a-InGaZnO₄ (cooling rate 3 K/ps), Zn atom (with a share of the trapped electrons; neighbours O at 1.95, 1.95 and 2.04 Å; nearest metal Zn at 2.51 Å; 1.44 Å from the defect) at an O vacancy (charge 0; the missing O was bonded to 1 In, 1 Ga and 2 Zn; nearest metals Zn at 1.4 Å, Zn at 1.7 Å, In at 2.3 Å, Ga at 2.7 Å and Ga at 3.1 Å) by HSE06 on r²SCAN geometries (remark: such values missed their lab check; a learned potential made the glass; includes a lasting rearrangement of the glass) -> electric quadrupole interaction constant C_Q(⁶⁷Zn) 18.7 MHz, η (EFG) 0.61